compound & theory & remark & result \\
\hline
interface between Re and InP (001) & r2SCAN & - & specific interface energy γi 0.857 J/m^2 \\
P63/mmc ScAl3C3(0001) on R-3m Al4C3(0001) & r²SCAN+rVV10 & - & W_sep 2.17 J/m^2; shortest interfacial contact distance 2.10 Å; interface dipole (ID) -0.478 eV \\
a-Al0.7B0.3O0.6N0.6/GaN heterojunction & dielectric-dependent PBE0 & a learned potential made the glass & computed dielectric film band gap (Eg) 5.44 eV \\
tetragonal BaTiO3 (110)/monoclinic AlGa3N4 (010) [wurtzite (11-20)] interface & r²SCAN+rVV10 with HSE06 band edges & - & valence band offset (film relative to the substrate) -2.00 eV; conduction band offset (film relative to the substrate) -2.45 eV \\